Simulation summary

Crystal, Symmetry, Case, Theory, Remark, Net spin moment of the cell [μB], Largest spin moment on one atom [μB]
Cu1 Mn1 Se2 Tl1, No. 119, "point defect Al_Mn, 1 out of 5", DFT (LDA), not the ground state, 19, 4.067